Simulation summary

Crystal	System	Method	Remark	Energy of the transition state relative to the gas-phase reactant [eV]
dissociation of adsorbed Mo(CH$_{2}$CHCH$_{2}$)$_{4}$ into adsorbed Mo(CH$_{2}$CHCH$_{2}$)$_{3}$(CH$_{2}$CHCH) and H on NH-precovered Mo(110) (9.1 NH per nm²)	1.75 nm² of surface per periodic cell	r2SCAN+rVV10//rev-vdW-DF2	the same calculation in rev-vdW-DF2 missed its lab check on clean surfaces' barriers; the layer has a lower arrangement that the search missed; the layer rearranges into a higher form than its reference, and a lower one may exist; a lower path may have been missed; any barrier to entering the layer is left out	-0.96